First-principles data

We ran transition-state theory on r2SCAN+rVV10 on the reaction O-H* + HfCl4 → O-HfCl3* + HCl at a full inhibitor layer of aniline (bound by aniline + OH* → C6H6N* + H2O; 3.6 per nm²), less one molecule per cell, on wurtzite CoO(0001) with 5.7 bridging OH per nm² (a model of cobalt's native oxide) (1.40 nm² cell, gas at 10 Pa) (remark: not checked against measurements; from a constrained structure, not a true saddle; the true top may be higher; with estimated vibrations) and found that its Arrhenius activation energy of the surface reaction starting from the adsorbed state at 250 °C is 1.10 eV, its log10 of the prefactor of the reaction from the adsorbed state in s⁻¹ at 250 °C is 13.1, its log10[k(250 °C)/s⁻¹] for the adsorbed precursor state reacting is 2.6 and its log10 of the reaction probability at 250 °C is 0.0.
We ran scalar-relativistic LDA on the Si + Hg system (two neutral atoms in free space) (lowest potential curve found, separated-atom asymptote set to zero) (remark: not checked against measurements) and found that its interatomic potential energy U(r) at r = 1.2 Å is 52.71 eV, its interatomic potential energy U(r) at r = 1.3 Å is 33.83 eV, its interatomic potential energy U(r) at r = 1.4 Å is 21.64 eV, its interatomic potential energy U(r) at r = 1.5 Å is 13.63 eV, its interatomic potential energy U(r) at r = 1.6 Å is 8.311 eV and its interatomic potential energy U(r) at r = 1.8 Å is 2.451 eV.
We ran DFT-HSE06 on substitutional phosphorus on the fluorine site in α-CaF₂ (remark: the carriers may be the host's own; a charge may not be stable) and found that its most positive thermodynamically stable charge state is 6 e.
When the reaction CF2* → CF* + F* on Rh(211) is calculated with r2SCAN+rVV10//rev-vdW-DF2 (remark: not checked against measurements; the slab's lower magnetic state isn't used), the reaction energy for separately adsorbed reactants and products is -1.00 eV.
When Ba7Al4Ge9 (Fmm2) (r2SCAN structure, axes c < a < b) is calculated with LAK, the resistivity–mean free path product for transport along a, constant-λ approximation is 126 ×10⁻¹⁶ Ω m², the b-axis ρ₀λ figure of merit in the constant-mean-free-path approximation is 98.5 ×10⁻¹⁶ Ω m², the ρ₀λ product along c (constant mean free path approximation) is 35.3 ×10⁻¹⁶ Ω m² and the resistivity-mean free path product ρλ in the constant-λ approximation (from the orientationally averaged conductivity) is 64.6 ×10⁻¹⁶ Ω m².
When the initial uptake of (cyclopentadienyl)indium after the inhibitor (dimethylamino)trimethylsilane (100 Pa; a full layer wherever it stays) on bare TiN(100) versus amorphous SiO₂ with 4.1 OH per nm² (precursor partial pressure 10 Pa) is calculated with transition-state theory on rev-vdW-DF2//r2SCAN+rVV10 (no better than guessing on published processes) (remark: this method missed its lab check on sticking probabilities; first steps on ideal surfaces, not a film's selectivity; one patch of a glass that a learned potential made; the limits are for a further step that takes 1 s or no time; the reference surface relaxed to a lower form; the slab has a lower form; this approach missed its lab check on selectivity; uptake on SiO2 may be too high; uptake on TiN(100) may be too low), the lower bound on log₁₀(r_TiN(100)/r_SiO₂) at 150 °C is 11.9, the lower bound on log₁₀(r_TiN(100)/r_SiO₂) at 250 °C is 7.1, the log10(r_TiN(100)/r_SiO₂) upper bound (150 °C) is 15.2 and the log10(r_TiN(100)/r_SiO₂) upper bound (250 °C) is 12.2.
We ran rev-vdW-DF2 on an ordered monolayer of the sulfonic acid C6H6O3S (R-SO3H → RSO3* + H*, R = phenyl, H* on a surface anion) on bare (101) surface of anatase TiO₂ (5.17 molecules per square nanometre, with 2 in the computational cell) (remark: this kind of calculation missed its lab check; such tilts were far too large) and found that its average chain tilt angle with respect to the surface normal is 20 °.
We ran r2SCAN+rVV10 on an O atom (in CO2; bonded to C, and to Hf of the surface; one of 2 alike) of reacted CO2 (turned into CHO3 (with OH from the slab, on Hf)) on surface-hydroxylated m-HfO₂(-111) (2.3 OH_t and 2.3 OH_br per nm²) (0.76 nm⁻² coverage) (remark: other products may be lower) and found that its d_O-C is 1.25 Å, its r(O_ads–Hf_surf) is 2.19 Å and its height above the topmost non-hydrogen atom of the adsorbate-free surface is 0.3 Å.
When a Zn atom (bonded to 4 O at 1.93 to 2.13 Å; 4.1 Å from the defect's centre; 3.2 Å into the amorphous InGaZnO4 from the interface) at a Ga vacancy with added H (charge 0; 2.8 Å into the amorphous InGaZnO4 from the interface) in a stack of a-SiO₂/a-InGaZnO₄ stack is calculated with r2SCAN ΔSCF on HSE06 geometries (remark: atoms' shifts narrowly missed their lab check; one small model of the interface; includes a wider rearrangement of the stack), the Zn 2p BE shift vs. the same atom without the defect is -0.02 eV.
When a (111) superlattice of rock-salt MgO and BeO (2 and 1 cation planes in turn, stress-free, space group Pc) is calculated with DD-PBE0 on r2SCAN+rVV10 geometries (remark: not checked against measurements; the rock-salt cell is probably only metastable; the rock-salt cell is far from its ideal form; functionals give different space groups), the calculated bandgap is 7.48 eV.
We ran HSE06 on r2SCAN geometries on an In atom (bonded to 6 O; 3.74 Å from the defect) at an O vacancy (charge +2; the missing O was bonded to 4 In; nearest metals In at 2.1 Å, In at 2.4 Å, In at 2.5 Å, In at 2.6 Å and Zn at 3.7 Å) in a-InGaZnO (In:Ga:Zn = 5:1:3) (remark: such values missed their lab check, which had only other elements; a learned potential made the glass) and found that its ¹¹⁵In quadrupolar coupling constant C_Q is -77 MHz.
We ran RPBE on the bcc Mo Σ13 (431)[-111] symmetric tilt grain boundary containing Sn (one impurity atom per 1.01 nm²) (remark: only its sign in r2SCAN was checked against measurements) and found that its Rice-Wang change in cleavage work per impurity atom (negative when embrittling), impurity left in place on cleavage is -1.56 eV.